{"formula": "reaction Al(CH3CH(CH2)CH3)3* → Al(CH3CH(CH2)CH3)2* + CH3CH(CH2)CH3* on Al-terminated RuAl(100) precovered with 3.7 Cl per nm²", "case": "1.61 nm² cell", "xc": "rev-vdW-DF2", "remark": "this method missed its lab check on clean surfaces' barriers", "forward barrier E_a,fwd, referenced to the adsorbed reactant [eV]": 0.70, "apparent activation barrier, referenced to the gas-phase reactant [eV]": -1.32, "change in transition-state energy from the clean surface, with both energies relative to the gas [eV]": -0.34}
{"formula": "AlF2I* on Al-terminated NiAl(100)", "xc": "detailed balance with unit sticking on r2SCAN+rVV10//rev-vdW-DF2", "remark": "the same calculation in rev-vdW-DF2 missed its lab check on binding energies", "log10 of the desorption rate constant in s⁻¹ at 200 °C": -15.8, "log10 of the desorption rate constant in s⁻¹ at 300 °C": -10.1, "log10 of the desorption rate constant in s⁻¹ at 400 °C": -6.1}
{"formula": "near-interface dangling-bond defect on a Si atom bonded to three O atoms, in SiO2 on (001) silicon (model 3)", "case": "3.6 Å into the amorphous SiO2 from interface 2, total charge 0, reaction: Si-H + H2O → Si-OH + H2", "xc": "HISS", "remark": "one path at one site in one model; an end point may not be fully relaxed; not checked against measurements", "activation barrier in the forward direction [eV]": 1.70, "reverse reaction barrier [eV]": 2.34, "reaction energy, ΔE [eV]": -0.64}
{"formula": "silicon carbide (SiC)", "sg": "P6_3mc", "case": "W replacing Si at the C-core Frank partial of vacancy type, 4H polytype, Burgers vector 1/4[0001], line along ⟨11-20⟩, fault plane (0001), lowest core structure found, one defect per 12.3 Å of line", "xc": "DFT-r2SCAN", "remark": "this method missed its lab check in Si", "segregation energy to the dislocation with E_F at VBM + 0.57 eV, sign chosen so that positive means attraction [eV]": 2.00, "segregation energy to the dislocation with E_F at VBM + 1.74 eV, sign chosen so that positive means attraction [eV]": 2.47}